Calculated properties

According to DFT (PBE), orthorhombic FeNi3B2 (Fmm2, no. 42) (-0.75% biaxial strain parallel to (100)) has a total magnetic moment per atom of 0.33 Bohr magnetons per atom.
At the DFT (PBEsol) level, orthorhombic WTiO4 (Cmmm, no. 65) (+3% (010) biaxial strain, out-of-plane dimension fixed) shows a mean NN distance of 2.015 Å, a shortest O nearest-neighbour distance of 2.010 Å and a longest O–X distance (X = first-shell neighbor) of 2.031 Å.
At the DFT (PBEsol) level, orthorhombic RuNi3Si8 (Cmmm, no. 65) shows a ΔEf of -0.45 eV per atom.
At the DFT (PBEsol) level, antiperovskite Na3OCl (-1% biaxial strain parallel to (111)) (remark: without LO-TO splitting) shows a highest-frequency Γ mode without LO–TO splitting of 421 cm⁻¹.
At the SevenNet-l3i5 (machine-learned potential) level, tetragonal HgBi2O6 (P4_2/mnm, no. 136) shows a volume of 15.0 Å3/atom.
According to PW91, cubic LuIn3 (Pm-3m, no. 221) (remark: doubtful) has a Fermi-surface average of vF of 7.674 10⁵ m/s.
At the DFT (PBE) level, InGaAl2O6 (R3) (+1% biaxial strain in the (0001) plane) shows an E_strain of 2.565 meV per atom and an average of the two in-plane principal stresses (tension taken as positive) of 4.314 GPa.
At the DFT (PBEsol) level, Ba2ZrSnO6 (P4/mmm) (remark: doubtful) shows a mh* (harmonic average over directions) of 1.153 m_e.
At the DFT (PBE) level, CaGeCO (R3m) shows an electronic density of states near the Fermi level (within about 0.2 eV) of 1.094 states/eV per atom and a Fermi-surface average of vF of 1.664 10⁵ m/s.
At the DFT (PBEsol) level, Sc2InN3 (C2/m) (+1.5% uniaxial strain along [001], other dimensions held) shows an E_strain of 2.815 meV per atom and a uniaxial stress σ (positive in tension) of 5.397 GPa.
According to DFT (PBEsol), cubic RhAl (Pm-3m, no. 221) (using the CoAl cell parameters) has an elastic constant C44 of 202.8 GPa, a Poisson's ratio (Voigt–Reuss–Hill average) of 0.313, an isotropic aggregate VP of 8.158 km s⁻¹, a transverse sound velocity vt of the polycrystalline aggregate of 4.253 km s⁻¹ and a Debye temperature ΘD from the average sound velocity of 632.4 K.
According to DFT (PBE), a 2D form of SbNbSe4 (isotropic in-plane strain of +1.5%) has a mean NN distance of 2.646 Å, a height difference Δz between the highest and lowest atoms of 3.082 Å, a shortest Nb nearest-neighbour distance of 2.590 Å and a longest Nb–X distance (X = first-shell neighbor) of 2.649 Å.